Simulation summary

Formula; Space group; Case; Theory; Result
KAlSiO4; I-4; (110)-plane biaxial strain: +1.2%; r²SCAN; "ΔE vs. the undeformed cell 1.508 meV/atom; mean biaxial stress (tension positive) 1.307 GPa"
VNbMoP3; R3; (0001)-plane biaxial strain: +1.6%; r²SCAN; "density of states within about 0.2 eV of the Fermi energy 0.474 states/eV per atom; ΔE vs. the undeformed cell 6.118 meV/atom; mean biaxial stress (tension positive) 4.283 GPa"